When Cr on Si's site in 4H-SiC (P63mc) (4H polytype, hexagonal (h) Si site, neutral, 2 unpaired electrons, 1e20 defects/cm³, averaged over directions) is calculated with PBEsol (partly with r²SCAN force constants) + T-matrix and Boltzmann transport (remark: the same calculation in r2SCAN missed its lab check; leaves out scattering by the defect's spin or reorientation; from a small supercell, whose images affect the defect strongly), the lattice thermal conductivity at 300 K (free paths limited by boundaries to 20 nm) is 25.3 W/(m K), the lattice thermal conductivity at 300 K (free paths limited by boundaries to 100 nm) is 56.0 W/(m K) and the lattice thermal conductivity at 300 K (free paths limited by boundaries to 1000 nm) is 114 W/(m K).